{"compound": "the aqueous cleavage of the Si-O bond of Si(OSiH3)(OH)2-OH (a cluster model of SiO2) by H3PO4", "system": "3 further explicit waters, etchant at 1 mol/L, associative path", "method": "r2SCAN-D4/SMD//B3LYP-D4", "remark": "this method missed its lab check", "ΔGRC relative to isolated reactants (T = 25 °C) [kJ/mol]": 7.5, "Gibbs free energy of the first transition state (Si-O bond formation and H transfer) relative to the separated reactants at 25 °C [kJ/mol]": 43.8, "relative Gibbs energy of the intermediate adduct (25 °C, separated reactants taken as zero) [kJ/mol]": 47.1, "ΔG‡(TS2) with respect to the separated reactants for Si–O bond scission at 25 °C [kJ/mol]": 52.0, "product-complex free energy at 25 °C, referenced to the free reactants [kJ/mol]": 2.4}
{"compound": "gas-phase reaction AlH(CH3)F → AlH(CH3) + F", "method": "PBE0-D3(BJ)", "remark": "not checked against measurements", "molar enthalpy of reaction at 298 K [kJ/mol]": 640.4, "entropy change of the reaction at 298 K and 1 bar [J/(mol K)]": 130}
{"compound": "gas-phase negative ion formation via e⁻ + CF3SF5 → SF4CF3 + F⁻", "system": "parent molecule: trifluoromethylsulfur pentafluoride", "method": "PBE0-D3(BJ)//ωB97X-D3(BJ)", "remark": "not checked against measurements", "thermodynamic threshold energy at 0 K [eV]": 0.92}
{"compound": "Mo(110)-(2×1) with 0.5 ML of O in threefold hollow sites", "system": "N atom (bonded to O, and to 3 Mo of the surface) of intact adsorbed NO, areal coverage of 0.89 per square nanometer", "method": "r2SCAN ΔSCF on r2SCAN+rVV10 geometries", "remark": "not checked against measurements; a bond of the surface opens", "N 1s CLS relative to N coordinated to 3 H in an isolated NH3 molecule, with the pre-adsorption surface work function added [eV]": -2.22, "initial-state (IS) shift of the N 1s core-electron binding energy from that of N attached to 3 H in gaseous NH3, corrected by adding the adsorbate-free surface's work function [eV]": 3.23, "screening contribution to the N 1s binding energy shift with respect to N bound to 3 H in gaseous NH3, with the work function of the adsorbate-free surface added [eV]": -5.45}